Task: estimate the PBEsol result for the (110) surface of TlCu3S2 (space group C2/m) (10.9 Å film).
Answer: electron affinity 3.98 eV

Q: What does r2SCAN give for NaCl-type barium polonide(110) surface (d_slab = 7.5 Å)?
A: The electron affinity is 2.57 eV.

Q: What does vdW-DF3-opt1 give for BaSF(100) surface (space group No. 12) (d_slab = 8.8 Å)?
A: The electron affinity is 1.59 eV.

Q: What does vdW-DF3-opt2 give for the (110) face of SnTe2 (tin ditelluride) (space group No. 205) (d_slab = 10.6 Å)?
A: The electron affinity is 3.93 eV.

Q: What does r2SCAN give for the (001) face of barium hafnium oxide (Ba2HfO4) (space group No. 139) (d_slab = 6.7 Å) (remark: doubtful: the cell, or its vacuum, may be too small for this result)?
A: The electron affinity is 0.69 eV.

Q: What does HSE12s+SOC give for an isolated sheet of In5Ga3Te2Se6 (space group No. 8) (1 ML) (remark: doubtful)?
A: The electron affinity is 3.91 eV.

Task: estimate the HISS result for the (11-20) face of indium tin bromide (InSnBr3) (space group No. 161) (d_slab = 15.9 Å).
Answer: electron affinity 3.34 eV

Task: estimate the PBEsol result for the (010) surface of Ga3AlN2As2 (space group Cm) (3.5 Å film).
Answer: electron affinity 3.24 eV

Q: What does r²SCAN+rVV10 give for the (10-11) surface of CaTiO3 (space group R-3) (17.4 Å film)?
A: The electron affinity is 1.15 eV.

Task: estimate the r²SCAN+rVV10 result for the (100) face of barium strontium tungsten oxide (BaSrW2O8) (space group No. 119) (d_slab = 11.8 Å).
Answer: electron affinity 2.57 eV

Task: estimate the HSE06 result for the (001) surface of CdHgTe2 (space group Pnma) (12.0 Å film).
Answer: electron affinity 3.60 eV

Task: estimate the r²SCAN+D3(BJ) result for AgCuGeSe3(010) surface (space group No. 9) (d_slab = 12.1 Å).
Answer: electron affinity 4.82 eV

Q: What does r²SCAN+rVV10 give for In3AsS3(010) surface (space group No. 8) (d_slab = 10.1 Å)?
A: The electron affinity is 4.41 eV.

Task: estimate the PBE0@PBE result for an isolated sheet of 2H-cadmium(II) iodide (2 monolayers).
Answer: electron affinity 3.27 eV

Q: What does r2SCAN give for the (100) face of sodium copper zirconium telluride (NaCuZrTe3) (space group No. 62) (d_slab = 14.7 Å)?
A: The electron affinity is 3.50 eV.

Q: What does PBEsol+D3(BJ) give for the (010) face of silver tin telluride (Ag2SnTe3) (space group No. 43) (d_slab = 13.5 Å)?
A: The electron affinity is 4.54 eV.

Task: estimate the LDA result for the (110) face of sodium silver chloride (NaAg2Cl3) (space group No. 139) (d_slab = 11.0 Å).
Answer: electron affinity 4.37 eV

Q: What does LDA give for an isolated sheet of As2O3 (diarsenic trioxide) (space group No. 5) (2 monolayers)?
A: The electron affinity is 2.46 eV.

Task: estimate the r2SCAN result for the (010) face of GaTaO4 (gallium orthotantalate) (space group No. 33) (d_slab = 9.3 Å).
Answer: electron affinity 4.53 eV

Task: estimate the vdW-DF3-opt1 result for pseudobrookite-type Sc2TiO5(001) surface (d_slab = 10.0 Å).
Answer: electron affinity 3.99 eV

Task: estimate the LDA result for Ga3NPSb(010) surface (space group No. 8) (d_slab = 3.7 Å).
Answer: electron affinity 3.71 eV

Q: What does r2SCAN give for an isolated sheet of BiSb2GaSe6 (remark: doubtful)?
A: The electron affinity is 5.00 eV.

Task: estimate the HISS+SOC result for a sheet of PbGeI4 (space group C2/m) (3 layers).
Answer: electron affinity 4.08 eV

Q: What does PBEsol give for the (010) face of scandium bismuth selenide (ScBi3Se6) (space group No. 11) (d_slab = 8.0 Å)?
A: The electron affinity is 4.43 eV.

Q: What does WC give for Pb5Se2Te3(100) surface (space group No. 71) (d_slab = 8.9 Å) (remark: doubtful: the cells may differ in a second way, such as a distortion that only some of them made, so their differences needn't come from the stated change)?
A: The electron affinity is 3.73 eV.

Q: What does PBEsol give for the (11-20) face of cesium ytterbium sulfide (CsYbS2) (space group No. 166) (d_slab = 5.9 Å) (remark: 4f levels left out)?
A: The electron affinity is 2.13 eV.

Q: What does HISS give for MgAg2GeS4(100) surface (space group No. 82) (d_slab = 8.5 Å)?
A: The electron affinity is 4.21 eV.

Q: What does TASK give for a slab cut parallel to the (110) plane of MgC2 (magnesium dicarbide) (roughly 14 Å in thickness, outermost C sites occupied by Ge)?
A: The electron affinity is 3.70 eV.

Task: estimate the PBEsol result for ScSbTe3(010) surface (space group No. 62) (d_slab = 6.3 Å).
Answer: electron affinity 4.63 eV

Task: estimate the r2SCAN result for a slab cut parallel to the (001) plane of niobium gallium fluoride (NbGaF6) (film thickness ~13 Å, plane indexed on the ordered lattice, Cl replacing the outermost F atoms).
Answer: electron affinity 4.44 eV

Task: estimate the r²SCAN+rVV10 result for an isolated sheet of GeS (germanium(II) sulfide) (remark: doubtful).
Answer: electron affinity 3.92 eV

Q: What does PBEsol+D4+SOC give for the (100) face of CsSrCl3 (cesium strontium chloride) (space group No. 127) (d_slab = 3.9 Å)?
A: The electron affinity is 2.09 eV.